bare Cu(111) surface, surface Cu atom (bonded to 9 Cu, and to C of the adsorbate; 0.1 Å above the adsorbate-free surface's top heavy atom; one of 3 alike) beside the adsorbed product of the step SiMe3* → SiMe2* + Me* (earlier: SiMe3(NMe2) dissociates at its bond to NMe2), at a coverage of 1.14/nm² by RPBE ΔSCF on r2SCAN+rVV10 geometries (remark: its lab check passed, but had no case like this; the product may have lower forms) → Fermi-referenced Cu 2p3/2 XPS binding energy calibrated to a single measured peak 932.65 eV, ΔBE(Cu 2p3/2) vs. the substrate peak -0.16 eV